Simulation summary

r2SCAN ΔSCF gives v_O-P_Si in zircon-type ZrSiO4 (charge -3, atom: O with 1 P at 1.68 Å and 2 Zr at 2.16 to 2.36 Å, 1.5 Å from the defect) (remark: such values missed their lab check) an O 1s binding energy shift with respect to the pristine bulk of -1.20 eV, an initial-state component of the oxygen 1s XPS chemical shift, referenced to the defect-free host of -0.60 eV and a final-state term of the O 1s CLS (referenced to the defect-free bulk) of -0.60 eV.
r2SCAN+rVV10 predicts that the reaction CCl4(g) → CCl3* + Cl* (dissociative adsorption; CCl3 goes to the As atom and Cl to the Ga atom) at two top atoms that face each other across a trough (bare Ga and bare As) on clean GaAs(110) (1.35 nm² cell) has a C–As distance for the bond formed in the reaction, in the product of 2.04 Å and a Cl–Ga distance for the bond formed in the reaction, in the product of 2.21 Å.
ωB97M-V/SMD//B3LYP-D4 predicts that the second transition state in the aqueous oxidation of the Si-Si bond of SiH(OH)2-SiH3 (a cluster model of silicon) by H2O2 with F⁻ (3 further explicit waters, etchant at 1 mol/L, its parts already together, multistep oxidation; at this point: Si-O forms, Si-Si breaks, O-O breaks and 2 H transfers) has a Wiberg bond order between the central Si and the leaving Si of 0.68, an IAO atomic charge at the Si centre of 1.34 e and an IAO charge on the leaving Si of 0.26 e.
r2SCAN on HSE06 geometries gives Al on Si's site next to Ge on Si's site in 4H-SiC [P63mc] (4H polytype, charge 0, spin 1/2, on the hexagonal site of Si and the hexagonal site of Si, about C1 symmetry, nucleus: Ge with 4 C at 1.95 to 1.98 Å, part of the defect, 4.84 Å from the atom with the most spin) (remark: probably depends on the cell's size) an e²qQ/h of ⁷³Ge of -11.8 MHz and a Voronoi spin population of the atom of 0.006 electrons.
r2SCAN+rVV10 predicts that the reaction Si-O + CH3OH → Si-OCH3 + H-O of one molecule with one Si-O bond in a-SiO2 with OH:Si = 1:6 (Si36O75H6 cell) (transition state for attack on a representative 1.61 Å Si–O bond, attacked Si coordinated by 4 O, leaving O by 2 Si at 156° to that bond) (remark: the glass is a bond-switching model) has an imag. freq. (rest of host fixed) of 589 cm^-1, an interatomic distance from the attacked Si center to the leaving-group O of 2.02 Å, a Si–O_mol distance at the attacked Si of 1.77 Å, an O–H distance (O from the molecule, H the transferred atom) of 1.17 Å and an O(leaving)–H(transferred) distance of 1.23 Å.
PBEsol ΔSCF on r2SCAN+rVV10 geometries gives an O atom (bonded to H and C, and to In of the surface; donating an H bond to O) of intact adsorbed hexafluoroacetylacetone (enol) on bare bixbyite In2O3(111) (coverage 0.56 per nm²) (remark: not checked against measurements) a ΔBE of O 1s with respect to O bonded to H and C in isolated gas-phase hexafluoroacetylacetone of -2.40 eV.
ωB97X-D3(BJ) predicts that an intermediate of the gas-phase reaction Hf(CH3O)3Cp + cyclo[NHSiH2NHSiH2] → Hf(NHSiH2NHSiH2OCH3)(CH3O)2Cp (singlet, with both the old and the new bonds, off the path; second reactant: a molecular model of a silazane ring of two Si; surface modeled: silicon nitride) has a length of the Hf–O bond that is cleaved in the reaction of 2.25 Å, a bond order (Mayer) of the Hf–O bond broken on going from reactants to products of 0.34, a length of the Si–N bond that is cleaved in the reaction of 2.10 Å, a bond order (Mayer) of the Si–N bond broken on going from reactants to products of 0.55, a hafnium–nitrogen distance for the bond that the reaction forms of 2.21 Å and a Mayer bond order for the hafnium–nitrogen bond established in the course of the reaction of 0.62.
r2SCAN-D4/SMD//B3LYP-D4 predicts that Al–P bond cleavage in AlCl2(H2O)-PH2 (a cluster model of AlP) by HCl in aqueous solution (explicit solvation by 3 extra waters, 1 molar etchant in preassociated form, bond from metal to entering group formed first) (remark: this method missed its lab check; the metal has fewer neighbors than in many solids, so may react far more easily than its film; the metal may hold too few waters; ωB97M-V's barriers on metals are below measured ones) has a Gibbs free energy barrier at 25 °C (largest rise from the reactants or any preceding minimum) of 53.6 kJ mol⁻¹ and a log10 of the pseudo-first-order Eyring rate constant per bond in s⁻¹ at 25 °C and 1 mol/L preassociated etchant of 3.4.
r2SCAN gives SnO2 (stannic oxide) [P4_2/mnm] (rutile structure, uniaxial tensile stress along [100]) an energy relative to the unstrained structure at 1% tensile strain of 0.5 meV per atom, an energy relative to the unstrained structure at 2.5% tensile strain of 3.0 meV per atom, an energy relative to the unstrained structure at 5% tensile strain of 12.0 meV per atom, an energy relative to the unstrained structure at 7.5% tensile strain of 26.9 meV per atom, an energy relative to the unstrained structure at 10% tensile strain of 47.6 meV per atom and an energy relative to the unstrained structure at 12.5% tensile strain of 73.6 meV per atom.
HSE06 gives the Os_Ti defect in rutile (titania) (spin state with total moment 3 μB for defect charge +1 and 2 μB for defect charge 0) (remark: depends on the cell's size; such values missed their lab check) a lattice relaxation energy in charge state +1, starting from the relaxed structure of charge state 0 of 0.94 eV, a Huang–Rhys factor on the q = +1 potential energy surface, starting from the q = 0 structure of 24, an effective phonon energy at charge +1, +1/0 configuration coordinate of 33 meV, a lattice relaxation energy in charge state 0, starting from the relaxed structure of charge state +1 of 0.86 eV, a Huang–Rhys factor on the q = 0 potential energy surface, starting from the q = +1 structure of 22 and an effective phonon energy at charge 0, +1/0 configuration coordinate of 31 meV.
PBEsol on rescaled r2SCAN geometries gives P trapped at a vacancy of Pt in PtAl2 [Fm-3m] (P next to 8 Al, including the vacancy's formation, P taken from PH3 with release of H2, removed Pt referred to the pure element) (remark: not checked against measurements) a solution energy E_sol excluding zero-point energy of 1.01 eV and a solution energy with zero-point vibrational energy (ZPVE) evaluated at the r2SCAN level of 0.81 eV.
CCSD(T)//ωB97X-D3(BJ) predicts that the gas-phase dissociative ionization e⁻ + SiMe3(CH2tBu) → SiMe2(CH2tBu) + CH3⁺ + 2 e⁻ (remark: not checked against measurements) has a 0 K thermochemical limit for the reaction of 13.69 eV.
r2SCAN-D4/SMD//B3LYP-D4 predicts that the aqueous cleavage of the Si-H bond of Si-H at a corner of a ten-atom cage cut from silicon and capped with H, as on a (111) face (a cluster model of silicon) by F⁻ with NH4⁺ (associative route in 1 M pre-associated etchant with 3 extra explicit solvent waters, an alternative to the lowest-lying route located) (remark: this method missed its lab check; rough, as a constrained structure stands in for a saddle) has a Gibbs free energy barrier at 25 °C (largest rise from the reactants or any preceding minimum) of 126.5 kJ mol⁻¹.
HSE06-D3(BJ)//r2SCAN+rVV10 gives the etch reaction CuCl(s) + Hacnac(g) → Cu(acnac)(g) + HCl(g) (acnac = 4-iminopent-2-en-2-olate) of bulk crystalline CuCl [F-43m] (remark: only r2SCAN+rVV10 has a lab check's verdict) a net reaction energy per atom removed of 2.78 eV.
PBEsol predicts that the band of the rock of CH3 bonded to Si (the higher in wavenumber of 2 such; 3 modes per cell) at the reacting site after the step O-H* + SiMe3(NMe2) → O-SiMe3* + HNMe2 on hydroxylated monoclinic ZrO2(-111), with 4.5 bridging OH per nm² (1.3 nm² cell) (remark: not checked against measurements; the product may have lower forms; rough, from few k-points) has an IR intensity per cell summed over both in-plane directions of 360 km/mol.
PBEsol ΔSCF on r2SCAN+rVV10 geometries predicts that an N atom (in C6H18N3Ti; bonded to 2 C and Ti; one of 3 alike) of the adsorbed product of the step O-H* + Ti(NMe2)4 → O-Ti(NMe2)3* + HNMe2 on (10-10) surface of AlN with one OH group bound to each outermost aluminum atom and one hydrogen atom to each outermost nitrogen atom (surface concentration Γ = 1.08 nm⁻²) (remark: its lab check passed, but had no case like this; the surface is metastable, as it has a lower form; the product may have lower forms) has a N 1s core ionization energy (relative to the vacuum level of the surface with no adsorbate, calibrated using one experimental peak) of 402.94 eV and a ΔBE(N 1s) vs. the substrate peak of 1.07 eV.
TASK predicts that interstitial H near the interface of Si2N2O on Si(001) (0.1 Å into the amorphous Si2N2O from interface 2, bonded to 1 N at charge +1, bonded to 1 Si at charge -1) (remark: one site in one model; its depth differs with its charge; the same calculation in HSE06 missed its lab check) has a defect level (+1/-1) above EV of silicon of 0.65 eV.
B3LYP-D4/C-PCM predicts that the first intermediate of Si–O bond scission in SiF3-OSi(OH)3 (SiO2 cluster model) by HF in water (1 further explicit water, etchant at 1 mol/L, associative path; at this point: adduct) has a distance between the central Si and the leaving O of 1.639 Å.
r2SCAN molecular dynamics gives the recoil ejection of Mo from the surface of initially clean Mo(110) with 3.6 N atoms added per nm² (Mo launched straight out along the surface normal, E_recoil = 11.49 eV, 10×Mo-Mo + 1×Mo-N bonds, 1.08 Å under the highest atom, A = 0.84 nm², T = 0 K, one run) a Mo kinetic energy perpendicular to the surface at 100.73 fs of 2.16 eV, a Mo kinetic energy perpendicular to the surface at 131.6 fs of 1.00 eV, a Mo kinetic energy perpendicular to the surface at 170.08 fs of 0.53 eV and a Mo kinetic energy perpendicular to the surface at 226.22 fs of 0.35 eV.
r2SCAN gives wurtzite ZnO doped with 25% Cd on the cation sites ((0001) film, εxx = εyy = -2%, single SQS cell (Zn36Cd12O48), lowest unconstrained switching pathway found, 48 f.u. switched) (remark: not checked against measurements) a switching barrier Eb of 63.6 meV per formula unit.
r2SCAN gives an O atom (bonded to 1 In and 2 Ga; 3.27 Å from the defect) at an O vacancy with one H 2.8 Å away (charge -1; as H on metal; the missing O was bonded to 3 In and 1 Ga; the metals nearest to the vacant site are Ga at 1.4 Å, In at 2.0 Å, In at 2.5 Å, In at 3.6 Å and Ga at 3.9 Å) in amorphous InGaZnO_x (In/Ga/Zn molar ratio 3/1/1) (remark: such values missed their lab check; a learned potential made the glass; metals trap two of the electrons, and in HSE06 such forms are almost never as stable as charge +1) a NQCC C_Q for ¹⁷O of 6.11 MHz and an electric field gradient asymmetry parameter of 0.29.
r2SCAN gives a Zn atom (bonded to 4 O; 3.97 Å from the defect) at an O vacancy (charge +2; the missing O was bonded to 4 Zn; nearest metals Zn at 1.9 Å, Zn at 2.0 Å, Zn at 2.2 Å, Zn at 2.5 Å and Zn at 3.4 Å) in amorphous InGaZnO_x (In/Ga/Zn molar ratio 1/1/4) (remark: not checked against measurements; a learned potential made the glass; includes a lasting rearrangement of the glass; without the cell's charged background, about 0.2 eV higher per unit of positive charge; with the core hole its sign may differ) an initial-state Zn 1s binding energy relative to the average for zinc in the defect-free film of 0.19 eV and a Zn 1s binding energy shift in the initial-state approximation, relative to the same atom without the defect of 0.12 eV.
PBEsol on r2SCAN geometries gives substitutional Ag on the Nb site in amorphous NbN (average over sites) (remark: not checked against measurements; a learned potential made the glass; only 2 sites gave a value; sites were chosen for an easy hop of the host's atom) a vacancy binding energy, Eb, with a neighbouring Nb vacancy (positive if attractive) of 0.14 eV.
r2SCAN ΔSCF predicts that Al on Sc's site next to F on O's site in cubic Sc2O3 [Ia-3] (charge -1, on the Sc site with 6 O at 2.12 Å, atom: F with 1 Al at 1.94 Å, 3 Sc at 2.19 to 2.32 Å and 1 O at 2.49 Å, part of the defect) (remark: such values missed their lab check, which had only other elements) has a F 1s binding energy minus that of fluorine substituting for oxygen in charge state +1 of -0.75 eV, a F 1s BE shift due to initial-state effects, relative to the F-on-O defect at q = +1 of -0.61 eV and a F 1s XPS shift due to final-state effects (referenced to fluorine substituting for oxygen in the +1 charge state) of -0.14 eV.